Q: What does r2SCAN+U give for natisite-type lithium vanadyl silicate?
A: The mean spins with what they induce (V) is 1 μB.

Q: What does r2SCAN meta-GGA give for rhombohedral Hf₂V₃Mn intermetallic (R3̄m, no. 166)?
A: The mean spins with what they induce (V) is 1.04 μB and the mean spins with what they induce (Mn) is 1.49 μB.

Task: estimate the r2SCAN meta-GGA result for tetragonal RuNbO₄ (ruthenium niobium oxide) (I4₁md, no. 109).
Answer: mean spins with what they induce (Ru) 1 μB

Task: estimate the r2SCAN+U result for triclinic O₇P₂VZn (P1̄, no. 2).
Answer: mean spins with what they induce (V) 3 μB